Simulation summary

Calculations on the TiVO4 (001) surface in C2/m (t_film = 6.2 Å) with DFT (PBEsol) yield a surface energy per unit area of 0.66 J/m².

With rev-vdW-DF2, we obtain for the Sc4Zn (101) surface in I4/mmm (t_film = 6.4 Å) a WF of 3.06 eV.

Calculations on the Zn3S2Se (11-20) surface in P3m1 (t_film = 7.7 Å) with PBEsol+D3(BJ) (remark: doubtful: it includes the strain energy of another functional's geometry) yield a surface energy per unit area of 0.72 J/m².

With DFT-LDA, we obtain for an atomically thin sheet of SnSSe in P6_3mc (3L) an electron band mass of 0.32 m0.

Calculations on BiGaO3 in R-3 with DFT (PBEsol) (remark: doubtful: it relaxed to a cell whose proportions differ from the given one's by over 8%) yield a bulk modulus B0 of 41 GPa.

With hybrid DFT (HSE06), we obtain for Cu substituting for Hg in HgZnSe2 in I-42d (1 in 10) a substitution energy E_sub of 0.85 eV.

Calculations on the SbAs2Se6 (010) surface in C2/c (t_film = 10.4 Å) with DFT (PBEsol) yield a nearest-neighbor distance averaged over all atoms of 2.489 angstrom, a film thickness (nucleus to nucleus) of 10.32 angstrom and a separation of the closest pair of atoms of 2.330 angstrom.

With hybrid DFT (HSE06), we obtain for rhombohedral barium bismuthate a computed widest gap in the density of states around EF of 1.044 eV and a computed ε(lowest unoccupied) − ε(highest occupied) of 1.044 eV.

Calculations on the (100) surface of ZrSe2 in Pca21 (10.0 Å film) with PET-OMat-S (machine-learned potential) yield a surface energy per unit area of 0.65 J/m².

Calculations on the neutral S vacancy (V_S) (next to 1 Nb and 2 Sn) in a sheet of NbSn2S6 (27-atom simulation cell) with DFT (PBEsol) yield a thickness between the outermost atoms of 3.201 angstrom, an average outward displacement of the defect's nearest neighbors of 0.057 angstrom and a maximum atomic displacement in the host lattice of 0.436 angstrom.

With r2SCAN+D3(BJ), we obtain for Hf6In2N in P-3m1 a density of states within about 0.4 eV of the Fermi energy of 0.765 states/eV per atom.

With DFT (PBEsol), we obtain for a Sn dopant on a Ga site (Sn_Ga) (site 1 of 3) in Ga3Al5N7As in Cm (1/6 substitution) a substitution energy E_sub of 2.11 eV.